Calculated properties

Pd$_2$PtSn$_4$ in No. 12 / r²SCAN / real part of the dielectric function at 633 nm -6.3 / imaginary relative permittivity (2nk) at 633 nm 20